Task: estimate the DD-PBE0 on r2SCAN geometries result for a single Cu impurity atom in densified SiO₂ glass (net charge -1, Fermi energy at midgap, cell average over ground-state sites) (remark: not checked against measurements; the glass is a bond-switching model).
Answer: insertion energy relative to an isolated Cu atom 1.59 eV

Task: estimate the r2SCAN+rVV10 on rescaled r2SCAN geometries result for Cl trapped at a vacancy in Pd (space group Fm-3m) (vacancies in equilibrium, under 1 bar each of HCl and H2, if no compound forms) (remark: not checked against measurements; run without spin, though r2SCAN would give the crystal moments).
Answer: log10 of the chlorine solubility (atoms per host atom) at 100 °C -31.2, log10 of the chlorine solubility (atoms per host atom) at 400 °C -18.7 and log10 of the chlorine solubility (atoms per host atom) at 800 °C -12.8

Task: estimate the ωB97M-V//ωB97X-D3(BJ) result for gaseous TaCl3(NSi2H6) (name: trichloro(disilylamido)tantalum) (remark: not checked against measurements).
Answer: adiabatic EA with rearrangement of the anion 2.02 eV

Q: What does DFT-LDA give for anatase TiO₂ co-doped with 1 La substituting for Ti and 1 interstitial H per 8 formula units (energetically preferred among sampled configurations, mechanically free, P1 structure, axes a ≤ b of the anatase parent cell) (remark: the same calculation in PBEsol on the r2SCAN+rVV10 structure missed its lab check)?
A: The optical dielectric constant ε_opt (E ∥ a) is 6.34, the clamped-ion permittivity along the b axis is 5.94 and the clamped-ion dielectric constant in the c direction is 5.80.

Task: estimate the optB88-vdW//rev-vdW-DF2 result for the reaction Al(CH3)3* + CuCl* → Al(CH3)3Cl* + Cu* on Cu(111) (remark: this method puts whole depositions too far uphill).
Answer: reaction energy for separately adsorbed reactants and products 0.18 eV

Task: estimate the ωB97M-V//ωB97X-D3(BJ) result for the gas-phase dissociative electron attachment e⁻ + SnHEt2 → SnHEt⁻ + C2H5 (remark: not checked against measurements).
Answer: thermodynamic threshold energy at 0 K 0.58 eV

Q: What does scalar-relativistic PBE0 give for the H–Mn pair (neutral atoms, isolated) (head-on impact, CM-frame energies, lowest electronic state obtained) (remark: not checked against measurements)?
A: The distance of closest approach at 1000 eV is 0.1502 angstrom and the distance of closest approach at 3000 eV is 0.0733 angstrom.

Q: What does GGA-PBEsol give for interstitial zinc (Znᵢ) in CoSi₂ (space group Fm3̄m) (remark: not checked against measurements)?
A: The formation energy relative to the most stable Zn site in the extreme Co-rich limit, where a native defect has zero formation energy is 0.66 eV, the formation energy relative to the most stable Zn site in the extreme Si-rich limit, where a native defect has zero formation energy is 1.25 eV and the ΔEf relative to the most stable Zn site (midpoint chemical potentials) is 0.82 eV.

Task: estimate the HSE06 on r2SCAN geometries result for an O atom (neighbours Zn at 1.88 Å (which has 3 O), In at 2.13 Å (5 O), In at 2.26 Å (6 O), In at 2.41 Å (5 O); 2.52 Å from the defect) at an O vacancy (charge +1; the missing O was bonded to 2 In and 2 Zn; nearest metals Zn at 1.8 Å, In at 2.1 Å, Zn at 2.2 Å, In at 2.9 Å and Zn at 3.0 Å) in amorphous ternary oxide containing indium and zinc in a mole ratio of 1 to 3 (remark: a learned potential made the glass; it may ionize in a larger cell; this form is never the stable one in HSE06).
Answer: l = 0 component of the spin population in the atom's PAW augmentation sphere 0.006 electrons and p spin population ρp inside the atom's PAW sphere 0.046 electrons

Q: What does ωB97M-V//r2SCAN+rVV10 give for the reaction O-H* + HfCp(NMe2)3 → O-Hf(C5H5)(NMe2)2* + HNMe2 (HfCp(NMe2)3 = (cyclopentadienyl)tris(dimethylamido)hafnium) at a full inhibitor layer of pivalic acid (bound by tBuCOOH + OH* → C5H9O2* + H2O; 2.8 per nm²), less one molecule per cell, on amorphous SiO₂ with 4.1 OH per 100 Å² of surface (surface cell area 1.45 nm²) (remark: not checked against measurements; an unconfirmed saddle; one patch of a glass that a learned potential made; the slab has a lower form)?
A: The transition-state energy referenced to the reactants at infinite separation is -0.50 eV, the energy barrier with respect to the adsorbed state is 0.65 eV and the change in transition-state energy due to the inhibitor (inhibited − uninhibited, most favorable site on each) is 1.22 eV.

Task: estimate the ωB97M-V//ωB97X-D3(BJ) result for the gas-phase dissociation NiClBr⁺ → NiBr⁺ + Cl (remark: not checked against measurements; a ground state's spin is unsure).
Answer: energy of dissociation at 0 K 1.91 eV

Task: estimate the ωB97M-V//ωB97X-D3(BJ) result for the gas-phase dissociative ionization e⁻ + Si(nPr)F2 → Si(nPr)F + F⁺ + 2 e⁻ (remark: not checked against measurements).
Answer: thermodynamic threshold energy at 0 K 22.46 eV

Q: What does harmonic transition-state theory on RPBE//rev-vdW-DF2 give for the reaction tmeda* → CH3N(CH3)CH2CHN(CH3)CH3* + H* on Co(0001) (tmeda: tetramethylethylenediamine)?
A: The log10 of the reverse rate constant in s⁻¹ at 300 °C, per site at unit coverages is 9.1 and the log10 of the reactive sticking coefficient at 300 °C is -14.5.

Q: What does r2SCAN+rVV10 give for the reaction iPrOH → C3H7O* + H* (by C-H scission; iPrOH = isopropanol) on bare W(110) (1.13 nm² cell) (remark: this method missed its lab check on barriers; a lower path may exist)?
A: The energy barrier with respect to the adsorbed state is 0.65 eV and the transition-state energy referenced to the reactants at infinite separation is -0.57 eV.

Q: What does r2SCAN-D4/SMD//B3LYP-D4 give for the reaction of HF(aq) with the low-k SiOCH model cluster Si(OSiH₃)₂(CH₃)-OSiH₃ that cleaves the Si–O bond (plus 3 explicit H2O, etchant conc. 1 M, proceeding associatively) (remark: this method missed its lab check; in ωB97M-V/SMD it lies below a neighboring minimum, so is no barrier from that side)?
A: The relative Gibbs energy of TS2 (Si-O cleavage and H transfer, 25 °C, separated reactants = 0) is 56.4 kJ/mol.

Task: estimate the PBEsol at r2SCAN's lattice result for the indium-silicon pair (In(Si)–Siᵢ) in diamond cubic Si (space group Fd3̄m) (charge +1, C3v symmetry, atom: the defect's Si, with 1 In and 9 Si as neighbours).
Answer: ωE (stiffest axis, all other atoms clamped, 64-site cell, 1 k-point) 294 cm-1

Q: What does r2SCAN meta-GGA give for aluminum-site silicon (Si(Al)) in α-Al₂O₃ (space group R3̄c) (charge -1, C3 symmetry, atom: the defect's Si, with 3 O as neighbours)?
A: The Einstein wavenumber ν̃_E in the stiffest direction with the remaining atoms held fixed is 560 cm-1, the ν̃_E (intermediate-stiffness axis, all other atoms fixed) is 560 cm-1 and the single-atom vibrational frequency in the softest direction with all other atoms frozen is 495 cm-1.

Q: What does r2SCAN-D4/SMD//B3LYP-D4 with no outer waters give for the aqueous half-reaction [MoO2F(OH)(H2O)2] + H⁺ + e⁻ ⇌ [MoOF(OH)2(H2O)2] (remark: the same calculation in ωB97M-V/SMD missed its lab check; the method's mean absolute error on like measurements is 0.26 V)?
A: The standard reduction potential vs. SHE is -0.27 V.

Task: estimate the rev-vdW-DF2//r2SCAN+rVV10 result for the reaction O(surface) + 2 HF(g) → 2 F(surface) + H2O(g) on initially bare wurtzite ZnO(101̄0) after O → 2 F substitution of 1.5 O per nm² (1.34 nm² supercell) (remark: not checked against measurements).
Answer: average ΔE of reaction over the coverage range from zero to the present coverage -1.51 eV and mean energy of reaction for raising the coverage from 0.7 per nm² to this value -1.56 eV

Task: estimate the HSE06 ΔSCF on r2SCAN geometries result for an O atom (neighbours Zn at 1.84 Å (which has 3 O), Zn at 1.97 Å (5 O), In at 2.08 Å (5 O); 2.98 Å from the defect) at an O vacancy holding one H (charge +1; as H on metal; the missing O was bonded to 2 In, 1 Ga and 1 Zn; nearest metals Ga at 1.7 Å, In at 2.4 Å, Zn at 2.6 Å, In at 2.8 Å and Zn at 3.2 Å) in amorphous InGaZnO₄ (a-InGaZnO₄) (remark: not checked against measurements; a learned potential made the glass; without the cell's charged background, about 0.2 eV higher per unit of positive charge).
Answer: XPS chemical shift ΔEb of the O 1s level relative to its mean in the defect-free film -0.41 eV

Q: What does rev-vdW-DF2 give for NH2NH adsorbed on Mo(110) precovered with 1.1 PhEt per nm² (1.75 nm² cell, PhEt: ethylbenzene)?
A: The adsorbate net charge from Bader charge analysis is -0.53 e, the ΔWF on adsorption is -0.34 eV and the highest harmonic vibrational frequency of the adsorbate is 3327 cm-1.

Q: What does r2SCAN meta-GGA give for vacancy-trapped phosphorus in Ru (space group P6₃/mmc) (exposed to P2 gas at 1 bar, equilibrium vacancy population, compound formation suppressed) (remark: not checked against measurements; beyond the dilute limit, so only a formal value)?
A: The log10 of the phosphorus solubility (atoms per host atom) at 100 °C is 4.6, the log10 of the phosphorus solubility (atoms per host atom) at 400 °C is 1.1 and the log10 of the phosphorus solubility (atoms per host atom) at 800 °C is -0.5.

Task: estimate the scalar-relativistic ωB97M-V result for an isolated pair of neutral Ga and Kr atoms (lowest electronic state found, head-on collision, by centre-of-mass energy) (remark: not checked against measurements).
Answer: distance of closest approach at 1 eV 2.370 angstrom, distance of closest approach at 3 eV 2.038 angstrom, distance of closest approach at 10 eV 1.680 angstrom, distance of closest approach at 30 eV 1.376 angstrom, distance of closest approach at 100 eV 1.063 angstrom and distance of closest approach at 300 eV 0.819 angstrom

Q: What does r2SCAN-D4//ωB97X-D3(BJ) give for dissociative electron capture by gaseous FCN to give CF⁻ and atomic nitrogen (parent molecule: cyanogen fluoride) (remark: not checked against measurements)?
A: The thermodynamic threshold energy at 0 K is 6.43 eV.

Q: What does ωB97M-V without VV10//ωB97X-D3(BJ) give for gaseous GeH2(OMe) (name: dihydrido(methoxo)germanium) (remark: not checked against measurements)?
A: The α_iso (static, electronic) is 7.91 Å³.

Q: What does r2SCAN meta-GGA give for an O atom (bonded to 4 Ga; to 3 Ga without the defect; 3.50 Å from the defect) at an O vacancy holding one H (charge -1; as H on metal; the missing O was bonded to 3 Ga; nearest metals Ga at 1.6 Å, In at 1.8 Å, Ga at 2.1 Å, Ga at 3.1 Å and Ga at 3.4 Å) in amorphous ternary oxide containing indium and gallium in a mole ratio of 1 to 5 (remark: such values missed their lab check; a learned potential made the glass; metals trap two of the electrons, and in HSE06 such forms are almost never as stable as charge +1)?
A: The NQCC C_Q for ¹⁷O is 2.53 MHz and the η (EFG) is 0.45.

Task: estimate the r2SCAN-D4//ωB97X-D3(BJ) result for the gas-phase EI fragmentation pathway CHClBrI + e⁻ → CHClI + Br⁺ + 2e⁻.
Answer: thermodynamic threshold energy at 0 K 14.16 eV

Q: What does HSE06 ΔSCF on r2SCAN+rVV10 geometries give for a surface O atom (bonded to 2 Ga, and to Hf of the adsorbate; 0.1 Å above the adsorbate-free surface's top heavy atom) beside the adsorbed product of the step HfCl4 → HfCl3* + Cl* on beta-Ga₂O₃ (010) (clean surface) (adsorbate coverage of 0.73 per nm²) (remark: its lab check passed, but had no case like this; the surface is metastable, as it has a lower form; the product may have lower forms)?
A: The O 1s binding energy (referenced to the vacuum level of the adsorbate-free surface, calibrated to one measured line) is 537.23 eV and the O 1s core-level shift with respect to the substrate line is 0.94 eV.

Task: estimate the GGA-PBEsol result for polar orthorhombic HfO₂ (space group 29) with cation-site Sb at 18.8% and compensating O vacancies on 4.69% of the O sublattice (zero pressure, one Hf₂₆Sb₆O₆₁ SQS) (remark: not checked against measurements).
Answer: lattice constant a 5.308 angstrom, b lattice parameter 5.065 angstrom and c-axis lattice constant 5.104 angstrom

Task: estimate the a mean-field microkinetic model on optB88-vdW//rev-vdW-DF2 (worse than guessing on published processes) result for thermal ALD of Ir on Ir(111) from IrH(CO)4, then H2O (doses: 10 Pa for 2 s then 100 Pa for 10 s, with 5 s purges) (remark: this model missed its lab check; the model has no sink for the precursor's carbon, so any that stays limits growth; unlimited, CVD-like growth from an endless supply of gas).
Answer: net per-cycle Ir growth at 100 °C 6.9 atoms/nm², net per-cycle Ir growth at 200 °C 3100 atoms/nm², net per-cycle Ir growth at 300 °C 130000 atoms/nm² and net per-cycle Ir growth at 400 °C 120000 atoms/nm²

Task: estimate the PBE0-D3(BJ)//ωB97X-D3(BJ) result for the gas-phase dissociative electron attachment e⁻ + IrCp(CO)(CNMe) → Ir(CO)(CNMe) + Cp⁻ (CNMe: methyl isocyanide) (remark: not checked against measurements).
Answer: thermodynamic threshold energy at 0 K 2.12 eV

Q: What does r2SCAN+rVV10 give for O-deficient, Er-doped monoclinic Hf₀.₅Zr₀.₅O₂ (P21/c), 6.25% of cation sites holding Er and 1.56% of O sites empty for charge neutrality (zero pressure, one Hf₁₅Zr₁₅Er₂O₆₃ SQS)?
A: The ECN(Er) is 6.8, the average first-shell bond length of Er is 2.260 angstrom, the ECN(Hf) is 6.6, the average first-shell bond length of Hf is 2.123 angstrom, the ECN(Zr) is 6.6 and the average first-shell bond length of Zr is 2.137 angstrom.